gas-phase ion-pair formation e⁻ + AlMe(SiMe3) → AlMe⁺ + SiMe3⁻ + e⁻
functional: PBE0-D3(BJ)//ωB97X-D3(BJ)
remark: not checked against measurements
thermochemical threshold energy at 0 K: 8.46 eV

the gas-phase dissociative electron attachment e⁻ + SiH(NEt2) → SiH⁻ + NEt2
functional: B2GP-PLYP-D3(BJ)//ωB97X-D3(BJ)
remark: not checked against measurements
thermochemical threshold energy at 0 K: 2.89 eV

gas-phase dissociative ionization e⁻ + RhCp(C4H6) → Rh(C4H6)⁺ + Cp + 2 e⁻, ligand: butadiene
functional: ωB97M-V//ωB97X-D3(BJ)
remark: not checked against measurements
thermochemical threshold energy at 0 K: 10.48 eV

the gas-phase ion-pair formation e⁻ + SnMeI3 → SnI3⁻ + CH3⁺ + e⁻
functional: CCSD(T)//ωB97X-D3(BJ)
remark: not checked against measurements
thermochemical threshold energy at 0 K: 8.54 eV

ionizing collision of an electron with a free SeI2 molecule producing SeI + I⁺ + 2e
functional: ωB97M-V//ωB97X-D3(BJ)
remark: not checked against measurements
thermochemical threshold energy at 0 K: 11.72 eV

electron-impact ion-pair formation from gas-phase CoH(CO)2 producing CoH(CO)⁻ and CO⁺
functional: ωB97M-V//ωB97X-D3(BJ)
remark: not checked against measurements; unsure, as CCSD(T) disagrees; the double hybrid and the other functionals disagree; spin-contaminated
thermochemical threshold energy at 0 K: 13.99 eV

gas-phase dissociative attachment (e + BF3(OH2) → H2O + BF3⁻)
functional: ωB97M-V//ωB97X-D3(BJ)
remark: not checked against measurements
thermochemical threshold energy at 0 K: 0.91 eV

the gas-phase dissociative ionization e⁻ + W(CF3)Cl5 → WCl5⁺ + CF3 + 2 e⁻
functional: B2GP-PLYP-D3(BJ)//ωB97X-D3(BJ)
remark: not checked against measurements
thermochemical threshold energy at 0 K: 9.44 eV